r²SCAN+rVV10 run on trigonal Cd2TeS in P3m1, trigonal finished: electron mass (in the ab plane) = 0.14 m_e, electron mass (along c) = 0.13 m_e
r2SCAN meta-GGA run on tetragonal Os2NdLaP2O2 in P4mm, tetragonal finished: volume = 17 Å³ per atom
r²SCAN+rVV10 run on Y2InAs in Cmcm (remark: metallic, and in good metals electrons carry most of the heat) finished: bulk over shear modulus = 1.94, longitudinal sound speed = 4.54 km/s, transverse sound speed = 2.51 km/s, mean sound speed = 2.79 km/s, Debye temperature = 280 K, minimum lattice thermal conductivity = 0.60 W/(m K)
r²SCAN+rVV10 run on orthorhombic MnAcCsSe3 in Cmcm, orthorhombic finished: magnetic moment = 0.0 μB per atom
r²SCAN+rVV10 run on C14H9Cl2NO in P21 finished: energy above hull = 269 meV/atom, cohesive energy = 5.25 eV/atom, density = 1.59 g/cm³
r2SCAN meta-GGA run on monoclinic Zr4AsSe5 in C2/m, monoclinic (remark: metallic, and in good metals electrons carry most of the heat) finished: bulk over shear modulus = 1.61, longitudinal sound speed = 4.53 km/s, transverse sound speed = 2.64 km/s, mean sound speed = 2.93 km/s, Debye temperature = 303 K, minimum lattice thermal conductivity = 0.66 W/(m K)
r²SCAN+rVV10 run on tetragonal Sr(OH)Cl·2H2O in P4/nmm, tetragonal finished: nearest neighbours (O–H) = 0.96 Å, nearest neighbours (Sr–O) = 2.62 Å, nearest neighbours (Sr–Cl) = 2.98 Å
r2SCAN meta-GGA run on orthorhombic IrRhMg6 in Pmm2, orthorhombic finished: interband ε2 (0.5 eV) = 56, interband ε2 (0.75 eV) = 52, interband ε2 (1 eV) = 34, interband ε2 (1.25 eV) = 22, interband ε2 (1.5 eV) = 20, interband ε2 (2 eV) = 18